First-principles data

A Ba-on-Zr antisite in BaZrN2 (P4/nmm, No. 129) was studied in r²SCAN with HSE06 band edges, where its emission FWHM at 300 K for hole capture in charge state -2 equals 0.40 eV.

Within r²SCAN+U, Ca5MnO6(101) surface (C2/m, No. 12) (Ca5MnO6 termination above Ca5MnO6) is found to have a surface energy γ of 0.8 J m⁻².